First-principles data

HSE06 gives O at an interstitial site neighboring substitutional S on the C site in 4H-SiC (4H polytype, charge +1, spin 1/2, on the quasi-cubic site of C, about C1 symmetry, nucleus: C with 4 Si at 1.86 to 1.90 Å, 2.73 Å from the atom with the most spin) (remark: this charge is never the stable one) an isotropic ¹³C hyperfine coupling constant of 31.2 MHz, a ¹³C anisotropic hyperfine parameter b (A∥ = a + 2b) of 5.69 MHz, a net spin within the atom's Voronoi cell of 0.054 electrons, a N$_{s}$↑ − N$_{s}$↓ in the atom's PAW sphere of 0.005 electrons and an atomic p spin population ρ$_{p}$ (PAW sphere) of 0.029 electrons.